DFT results

Crystal & Symmetry & Method & Result \\
\hline
monoclinic ZnAu$_4$Ba$_8$ & C2/m, #12 & r²SCAN & mean atoms-in-molecules (AIM) charge on Ba 0.92 e; mean atoms-in-molecules (AIM) charge on Au -1.46 e; mean atoms-in-molecules (AIM) charge on Zn -1.51 e \\
Sr2PdPt4Si3 & P-4m2 & r²SCAN & mean atoms-in-molecules (AIM) charge on Sr 1.43 e; mean atoms-in-molecules (AIM) charge on Pd -0.25 e; mean atoms-in-molecules (AIM) charge on Pt -1.28 e; mean atoms-in-molecules (AIM) charge on Si 0.84 e \\
rhombohedral Mn$_9$Ta$_2$Zr & R$\bar{3}$m, #166 & r²SCAN & mean atoms-in-molecules (AIM) charge on Zr 1.48 e; mean atoms-in-molecules (AIM) charge on Ta 0.63 e; mean atoms-in-molecules (AIM) charge on Mn -0.30 e \\
trigonal Zr$_8$C$_3$Sb$_2$N$_3$ & P$\bar{3}$m1, #164 & r²SCAN & mean atoms-in-molecules (AIM) charge on Zr 1.79 e; mean atoms-in-molecules (AIM) charge on C -2.08 e; mean atoms-in-molecules (AIM) charge on Sb -1.08 e; mean atoms-in-molecules (AIM) charge on N -1.97 e \\
monoclinic In$_5$V$_2$Ti$_4$ & P2/m, #10 & r²SCAN & mean atoms-in-molecules (AIM) charge on Ti 0.96 e; mean atoms-in-molecules (AIM) charge on V -0.51 e; mean atoms-in-molecules (AIM) charge on In -0.57 e \\
tetragonal Ag$_3$Mg$_2$Ca & P4/mmm, #123 & r²SCAN & mean atoms-in-molecules (AIM) charge on Ca 1.33 e; mean atoms-in-molecules (AIM) charge on Mg 1.53 e; mean atoms-in-molecules (AIM) charge on Ag -1.46 e \\
Cs2(N3)Br & P4/mbm & r²SCAN+rVV10 & mean atoms-in-molecules (AIM) charge on Cs 0.85 e; mean atoms-in-molecules (AIM) charge on N -0.29 e; mean atoms-in-molecules (AIM) charge on Br -0.83 e \\
triclinic C$_6$H$_{13}$Cl$_2$CoN$_5$O$_4$ & P$\bar{1}$, #2 & r²SCAN+rVV10 & mean atoms-in-molecules (AIM) charge on Co 1.39 e; mean atoms-in-molecules (AIM) charge on C 0.34 e; mean atoms-in-molecules (AIM) charge on O -1.25 e; mean atoms-in-molecules (AIM) charge on N -0.63 e; mean atoms-in-molecules (AIM) charge on H 0.47 e; mean atoms-in-molecules (AIM) charge on Cl -0.73 e \\
monoclinic Dy$_4$Te$_3$S$_4$ & C2/m, #12 & r²SCAN+rVV10 & mean atoms-in-molecules (AIM) charge on Dy 1.90 e; mean atoms-in-molecules (AIM) charge on Te -0.81 e; mean atoms-in-molecules (AIM) charge on S -1.30 e \\
CsPbTa6Cl18 & P-31c & r²SCAN & mean atoms-in-molecules (AIM) charge on Cs 0.91 e; mean atoms-in-molecules (AIM) charge on Pb 1.37 e; mean atoms-in-molecules (AIM) charge on Ta 1.51 e; mean atoms-in-molecules (AIM) charge on Cl -0.63 e \\
Sc3Co & Immm & r²SCAN & mean atoms-in-molecules (AIM) charge on Co -2.54 e \\
K4CdV5O15Cl & P4 & r²SCAN & mean atoms-in-molecules (AIM) charge on K 0.89 e; mean atoms-in-molecules (AIM) charge on Cd 1.39 e; mean atoms-in-molecules (AIM) charge on V 2.26 e; mean atoms-in-molecules (AIM) charge on O -1.04 e; mean atoms-in-molecules (AIM) charge on Cl -0.72 e \\
monoclinic C$_{10}$H$_{10}$Cl$_2$N$_2$S$_2$Zn & C2/c, #15 & r²SCAN+rVV10 & mean atoms-in-molecules (AIM) charge on N -1.34 e; mean atoms-in-molecules (AIM) charge on H 0.19 e; mean atoms-in-molecules (AIM) charge on Zn 1.05 e; mean atoms-in-molecules (AIM) charge on C 0.15 e; mean atoms-in-molecules (AIM) charge on S -0.19 e; mean atoms-in-molecules (AIM) charge on Cl -0.69 e \\
orthorhombic VPdNiSe$_4$ & Imma, #74 & r²SCAN & mean atoms-in-molecules (AIM) charge on Ni 0.54 e; mean atoms-in-molecules (AIM) charge on Pd 0.15 e; mean atoms-in-molecules (AIM) charge on V 1.38 e; mean atoms-in-molecules (AIM) charge on Se -0.52 e \\
cubic Ir$_6$Sr$_5$O$_{18}$ & Im$\bar{3}$, #204 & r²SCAN & mean atoms-in-molecules (AIM) charge on Sr 1.64 e; mean atoms-in-molecules (AIM) charge on Ir 1.84 e; mean atoms-in-molecules (AIM) charge on O -1.07 e \\
monoclinic uranyl selenate & P2$_1$/c, #14 & r²SCAN & mean atoms-in-molecules (AIM) charge on U 3.15 e; mean atoms-in-molecules (AIM) charge on Se 3.07 e; mean atoms-in-molecules (AIM) charge on O -1.04 e \\
monoclinic La$_3$SbPO & P2$_1$/m, #11 & r²SCAN+rVV10 & mean atoms-in-molecules (AIM) charge on La 1.67 e; mean atoms-in-molecules (AIM) charge on Sb -1.80 e; mean atoms-in-molecules (AIM) charge on P -1.84 e; mean atoms-in-molecules (AIM) charge on O -1.36 e \\
galaxite (manganese(II) aluminate) & - & r²SCAN+U & mean atoms-in-molecules (AIM) charge on Mn 1.48 e; mean atoms-in-molecules (AIM) charge on Al 2.58 e; mean atoms-in-molecules (AIM) charge on O -1.66 e \\
tetragonal InRbTe$_2$ & I4/mcm, #140 & r²SCAN+rVV10 & mean atoms-in-molecules (AIM) charge on Rb 0.78 e; mean atoms-in-molecules (AIM) charge on In 0.83 e; mean atoms-in-molecules (AIM) charge on Te -0.81 e \\
trigonal Pd$_3$ScY$_2$ & P$\bar{3}$m1, #164 & r²SCAN & mean atoms-in-molecules (AIM) charge on Y 1.66 e; mean atoms-in-molecules (AIM) charge on Sc 1.57 e; mean atoms-in-molecules (AIM) charge on Pd -1.63 e \\
trigonal YCaRbBr$_6$ & P$\bar{3}$1c, #163 & r²SCAN+rVV10 & mean atoms-in-molecules (AIM) charge on Rb 0.87 e; mean atoms-in-molecules (AIM) charge on Ca 1.56 e; mean atoms-in-molecules (AIM) charge on Y 2.10 e; mean atoms-in-molecules (AIM) charge on Br -0.76 e \\
monoclinic GaCu$_3$Sr$_3$ & C2/m, #12 & r²SCAN & mean atoms-in-molecules (AIM) charge on Sr 1.25 e; mean atoms-in-molecules (AIM) charge on Cu -1.02 e; mean atoms-in-molecules (AIM) charge on Ga -0.69 e \\
tetragonal In$_3$Pt$_{12}$Co & P4/mmm, #123 & r²SCAN & mean atoms-in-molecules (AIM) charge on Co 0.80 e; mean atoms-in-molecules (AIM) charge on Pt -0.35 e; mean atoms-in-molecules (AIM) charge on In 1.14 e \\
orthorhombic MoPa$_2$PbO$_8$ & Cmmm, #65 & r²SCAN & mean atoms-in-molecules (AIM) charge on Pb 1.47 e; mean atoms-in-molecules (AIM) charge on Pa 2.96 e; mean atoms-in-molecules (AIM) charge on Mo 2.34 e; mean atoms-in-molecules (AIM) charge on O -1.22 e \\